{"compound": "Co", "space_group": "Fm-3m", "system": "adsorbed atomic C on the (111) surface, unreconstructed, with the B step (close-packed, with a triangular microfacet), on the vicinal (332) surface with terraces 11.3 Å wide, one C per 7.3 Å of step, with C in the terrace's middle, in an fcc hollow, bonded to 3 Co of the terrace", "method": "PBEsol", "remark": "not checked against measurements; on a coarse k-mesh; may be a saddle", "relative energy ΔE with respect to the preferred site in the middle of the terrace [eV]": 0.24}